DFT results

We ran HSE12s on Hf1 S2 Se2 Te2 Zr2 [Cm, no. 8] and found that its density of states within about 0.4 eV of the Fermi level is 0.118 states/eV per atom. When Ni2 Sb1 Sn1 [Pmmn, no. 59] is calculated with DFT-LDA, the density of states within about 0.2 eV of the Fermi level is 0.526 states/eV per atom. When ruthenium incorporated on the indium sublattice (site 5 of 6) in Al2 In6 P5 Sb3 [Pm, no. 6] (1 of 12 replaced) is calculated with r2SCAN+rVV10, the substitution energy is 1.74 eV. When vanadium incorporated on the silicon sublattice in Co1 Cs2 O4 Si1 [Cmc21, no. 36] (1 of 4 replaced) is calculated with hybrid DFT (HSE06), the calculated widest gap near the Fermi level is 2.071 eV, the calculated gap between filled and empty levels is 2.071 eV, the net spin moment of the cell is 11 μB and the largest spin moment on one atom is 2.429 μB. We ran DFT (PBEsol) on a neutral phosphorus vacancy (site 2 of 4) in Al5 Ga1 P6 [R3, no. 146] (48-atom cell, μi = μi(pure element)) and found that its defect formation energy is 4.19 eV. When the (100) face of La5 N1 S4 [I4/mmm, no. 139] (thickness t = 8.1 Å) is calculated with hybrid DFT (HSE06), the calculated band gap is 0.00 eV. We ran r2SCAN+D3(BJ) on antimony incorporated on the tellurium sublattice (site 4 of 4) in Hf1 Se4 Te4 Zr3 [Cm, no. 8] (25% Sb-doped) and found that its density of states within about 0.4 eV of the Fermi level is 0.287 states/eV per atom. We ran DFT (r2SCAN) on Cu1 Rh1 Ti1 [Cmcm, no. 63] and found that its density of states within about 0.4 eV of the Fermi level is 0.680 states/eV per atom. When Al1 Cu4 Y5 [P4/mmm, no. 123] is calculated with DFT (r2SCAN), the volume is 21.3 Å³/atom. We ran DFT (PBEsol) on the (100) face of Au1 Co2 V2 [P4/mbm, no. 127] (thickness t = 10.2 Å) (remark: doubtful: the cells may be in different spin or electronic states, so their differences needn't come from the stated change) and found that its density of states within about 0.2 eV of the Fermi level is 1.374 states/eV per atom. We ran rev-vdW-DF2 on the (100) face of Al2 Ga3 Sb5 [C2, no. 5] (thickness t = 4.8 Å) (remark: doubtful: it includes the strain energy of another functional's geometry) and found that its surface energy is 0.83 J/m2. When the (101) face of Ca9 In4 [I4/m, no. 87] (thickness t = 4.9 Å) is calculated with DFT (PBEsol), the surface energy is 0.60 J/m2. When the (11-20) face of Bi1 In1 [P-6m2, no. 187] (thickness t = 5.1 Å) is calculated with AM05 (remark: doubtful), the density of states within about 0.2 eV of the Fermi level is 0.545 states/eV per atom. We ran MACE-MPA-0 (machine-learned potential) on the (010) surface of Sr5Si4 [C2/m] (7.2 Å film) and found that its surface energy is 0.77 J/m2. We ran DFT (PBEsol) on the (101) face of Sc1 Sn1 Y1 [P4/nmm, no. 129] (thickness t = 7.7 Å) and found that its work function is 2.58 eV. When bismuth incorporated on the molybdenum sublattice (site 1 of 2) in Mo2 S8 Ta1 Zr1 [Pmm2, no. 25] (1 of 4 replaced) is calculated with rev-vdW-DF2, the density of states within about 0.4 eV of the Fermi level is 0.498 states/eV per atom. We ran HISS on Mg2 S1 Se1 [I-42d, no. 122] and found that its calculated smallest direct gap is 4.446 eV. When Pd5Sn [Cmmm] is calculated with DFT-LDA, the calculated band gap is 0.00 eV. When gold incorporated on the platinum sublattice in Mg2 Pt1 Si1 Sr1 [I4mm, no. 107] (1 of 5 replaced) is calculated with DFT (PBEsol), the density of states within about 0.4 eV of the Fermi level is 0.435 states/eV per atom. When a neutral barium vacancy in Al4 Ba2 Cu1 Ga3 [P-4m2, no. 115] (30-atom cell, μi = μi(pure element)) is calculated with DFT (PBEsol), the defect formation energy is 3.38 eV. When cadmium incorporated on the aluminum sublattice (4-fold site) in Al2 Ca1 O6 Si1 [Cc, no. 9] (1 of 8 replaced) is calculated with PBEsol+D3(BJ) (remark: doubtful: it includes the strain energy of another functional's geometry), the substitution energy is 8.39 eV. We ran hybrid DFT (HSE06) on Bi substituting for Sn (site 3 of 3) in Ru5Sn7 [I4mm] (14.3% Bi) (remark: doubtful: the average over energy may be far from the value at the Fermi level itself, and can even change the other way) and found that its density of states within about 0.4 eV of the Fermi level is 0.468 states/eV per atom. When I substituting for S (next to 1 Mo and 2 Nb) in NbMo2ReS8 [Pmm2] (1 in 16) is calculated with HSE06+D3(BJ), the substitution energy is 0.71 eV. We ran DFT (r2SCAN) on the (100) face of Au1 Pd3 [I4/mmm, no. 139] (thickness t = 5.9 Å) and found that its density of states within about 0.2 eV of the Fermi level is 1.657 states/eV per atom.